compound & space group & theory & calculated band gap E$_g$ [eV] & experiment \\
\hline
monoclinic TaO(AsO$_4$) & C2, no. 5 & r2SCAN & 3.61 & - \\
orthorhombic LiAlTiO$_4$ & Imma, no. 74 & r²SCANh & 4.05 & - \\
monoclinic KSbTe & P2$_1$/m, no. 11 & r²SCAN+rVV10 & 0.00 & - \\
triclinic HfZr$_2$TiO$_8$ & P$\bar{1}$, no. 2 & r2SCAN & 3.15 & - \\
monoclinic CdInGaGeN$_4$ & Pc, no. 7 & r2SCAN & 1.09 & - \\
monoclinic HgTe$_6$ & C2, no. 5 & HSE06 & 1.03 & - \\
orthorhombic MnPtO$_4$ & Pnc2, no. 30 & r²SCAN+U & 0.52 & - \\
rhombohedral Sc$_{25}$Pt$_4$Au$_{21}$Sn$_{21}$Sb$_4$ & R3m, no. 160 & HSE06 & 0.40 & - \\
trigonal PtZr$_2$Se$_6$ & P$\bar{3}$1m, no. 162 & HSE06 & 1.23 & - \\
rhombohedral Cu$_2$In$_3$Sn & R3m, no. 160 & r2SCAN & 0.00 & - \\
Cs3Na2TlV2O8 & Pm & r2SCAN & 4.24 & - \\
BeAl2SiN4 & I-4 & GW (G₀W₀@r²SCAN) & 5.54 & - \\
KMgAs & P4/nmm & HSE06 & 1.96 & - \\
rhombohedral Li$_2$Rh$_3$As & R$\bar{3}$m, no. 166 & r2SCAN & 0.00 & - \\
trigonal Ag$_2$InRhO$_4$ & P$\bar{3}$1m, no. 162 & HSE06 & 2.09 & - \\
orthorhombic lithium thioindate & Pna2$_1$, no. 33 & HSE06 & 3.32 & band gap 3.54 eV (single crystal) \\